Calculated properties

At the HSE06 level, defect complex of an oxygen vacancy and an added sulfur atom near the a-Al2O3/a-InGaZnO4 heterointerface (distance from interface 2 into the amorphous InGaZnO4: 0.7 Å) (remark: one site in one model; shallow levels aren't counted; the passivant doesn't stay bonded at the defect; includes a wider rearrangement of the stack; a more oxidized form may be more stable; its depth differs with its charge) shows a stable charge state at the a-InGaZnO4 VBM of 6 e.

At the HISS level, C replacing O, with added F, close to the interface of the a-SiO2/a-InGaZnO4 heterostructure, model no. 2 (distance from interface 1 into the amorphous InGaZnO4: 3.7 Å) (remark: one site in one model; shallow levels aren't counted; includes a wider rearrangement of the stack) shows a stable charge state at the a-InGaZnO4 VBM of 5 e and a thermodynamically stable charge state for E_F at the a-InGaZnO4 CBM of 3 e.